DFT results

The (10-10) surface of Co2Ga2Ge (P-3m1) (6.8 Å film) was studied in DFT-r2SCAN, where its density of states within about 0.2 eV of the Fermi level equals 0.756 states/eV per atom.
Within DFT-HSE06, Al3CuAu2Hf3(10-10) (P-62m) (17.5-Å-thick slab) is found to have a density of states within about 0.2 eV of the Fermi level of 0.359 states/eV per atom.
A film with its surfaces parallel to the (101) planes of Co2GdB2 (ca. 10 Å thick, outermost cobalt exchanged for iridium) was studied in DFT-r2SCAN, where its density of states within about 0.2 eV of the Fermi level equals 0.357 states/eV per atom, its spin polarisation near the Fermi level equals 20.96 % and its largest spin moment on one atom equals 7.097 μB.
Within optB88-vdW, ZnAu3Y3Mg2(010) (Amm2) (19.5-Å-thick slab) is found to have a density of states within about 0.2 eV of the Fermi level of 0.828 states/eV per atom.
Within HISS, Al2Ga2Co3(0001) (R-3m) (12.8-Å-thick slab) is found to have a density of states within about 0.2 eV of the Fermi level of 0.562 states/eV per atom.
Within HSEsol, Ga4Cr2Sc (I4/mmm) is found to have a density of states within about 0.2 eV of the Fermi level of 0.302 states/eV per atom, a spin polarisation near the Fermi level of -20.16 % and a largest spin moment on one atom of 3.348 μB.
MgRuCoGe (F-43m) was studied in optB86b-vdW, where its density of states within about 0.2 eV of the Fermi level equals 0.557 states/eV per atom and its mean Fermi velocity equals 4.411 10⁵ m/s.
SnInCu2 (Pmmn) was studied in r2SCAN+D3(BJ), where its density of states within about 0.2 eV of the Fermi level equals 0.318 states/eV per atom.
Within DFT-PBEsol, AlCu4(100) (P2_1/m) (8.4-Å-thick slab) is found to have a density of states within about 0.2 eV of the Fermi level of 0.389 states/eV per atom.
Hf3Si2(100) (P4/mbm) (10.5-Å-thick slab) was studied in DFT-r2SCAN, where its density of states within about 0.2 eV of the Fermi level equals 0.763 states/eV per atom.
Within DFT-PBEsol, a film with its surfaces parallel to the (11-20) planes of InAu2Y (roughly 9 angstroms thick, using the ordered phase's crystallographic axes) is found to have a density of states within about 0.2 eV of the Fermi level of 0.650 states/eV per atom.
In2Ga2N3As (R3m) was studied in r2SCAN+D3(BJ)-ATM, where its density of states within about 0.2 eV of the Fermi level equals 0.063 states/eV per atom.